First-principles data

r²SCAN ΔSCF on r²SCAN+rVV10 geometries run on α-cristobalite SiO2(101) with 4.9 single silanols per nm², Sn atom (in Cl3H2HfO3Sn; bonded to 3 O, and to 2 O of the surface) of the adsorbed product of the step Sn-O-H* + HfCl4 → Sn-O-HfCl3* + HCl (earlier: SnCl4 binds at O-H and loses Cl as HCl, then H2O replaces the grafted group's Cl with OH, releasing HCl (three times)), coverage 0.61 per nm² (remark: not checked against measurements; the product may have lower forms) finished: shift in Sn 3d5/2 core ionisation energy relative to tin attached to 4 Cl in SnCl4 gas = -1.19 eV, Sn 3d5/2 CLS in the initial-state approximation, relative to Sn bonded to 4 Cl in an isolated SnCl4 molecule = -0.74 eV, final-state component ΔE_final of the Sn 3d5/2 shift from Sn bonded to 4 Cl in SnCl4 gas = -0.45 eV
RPBE ΔSCF on r²SCAN+rVV10 geometries run on gaseous tin tetrafluoride (SnF4), Sn atom (bonded to 4 F), in the isolated-molecule limit finished: core-level Sn 3d5/2 binding-energy shift (relative to Sn bonded to 4 C in gaseous SnMe4) = 4.64 eV